DFT results

hybrid DFT (HSE06) predicts that aluminum at the hafnium position in t-hafnium(IV) oxide has an off-centre displacement of the Al atom at charge +1 of 0.30 Å.